{"formula": "Nb3AsP2", "sg": "Cm", "case": "+3% biaxial strain in the (001) plane", "xc": "DFT-PBEsol", "lattice constant a [Å]": 12.22, "lattice constant b [Å]": 3.457, "lattice constant c [Å]": 9.871, "density [g/cm³]": 6.915, "mean distance to the nearest neighbour [Å]": 2.549, "shortest distance from As to its first shell of neighbours [Å]": 2.611}
{"formula": "rhombohedral TiMg2SiO6", "sg": "R3, rhombohedral", "xc": "rigid-ion Morse (force field)", "elastic constant C44 [GPa]": 56.38, "Poisson's ratio (Hill average)": 0.306, "longitudinal speed of sound in a polycrystal [km/s]": 8.741, "transverse speed of sound in a polycrystal [km/s]": 4.624, "elastic Debye temperature [K]": 716.5}